DFT results

LDA (VWN) predicts that a sheet of Sb2Te3 (space group R-3m) (3 layers) (remark: doubtful: the gap is so narrow that the bands may be inverted) has an electron band mass of 0.08 mₑ.

DFT (LDA) gives HfSnGe2Si4O16 (space group C2) an electron band mass of 0.81 mₑ.

PBE+D3(BJ) gives gamma-GaSe an electron band mass of 0.11 mₑ. Measurements on GaSe (hexagonal, P63/mmc) find an electron mass of 0.5 m_e (in the basal plane).

DFT-PBEsol predicts that GaAl₂PSbAs (space group P1, triclinic) (remark: doubtful) has an electron band mass of 0.34 mₑ.

r2SCAN+D3(BJ) predicts that a sheet of P-AuBr (3 ML) has an electron band mass of 0.71 mₑ.

DFT-PBE predicts that HfZrSiGeO₈ (space group I4̄m2, tetragonal) has an electron band mass of 0.76 mₑ.

PBE+D3(BJ) gives a sheet of Sb₂Se₃ (space group Pnma, orthorhombic) (2 ML) an electron band mass of 0.19 mₑ.

r2SCAN+D3(BJ) predicts that TiSn₂S₆ (space group C2/m, monoclinic) has an electron band mass of 1.13 mₑ.

rev-vdW-DF2 predicts that CsAlS2 (space group C2/c) has an electron band mass of 0.32 mₑ.

DFT-PBE predicts that Sc₂InGaAl₂N₆ (space group Amm2, orthorhombic) has an electron band mass of 0.31 mₑ.

DFT-PBEsol gives Cs₁₂O₂Br₅Cl₃ (space group R32, rhombohedral) an electron band mass of 0.37 mₑ.

DFT-r2SCAN gives SiC2O6 (space group C222) an electron band mass of 0.58 mₑ.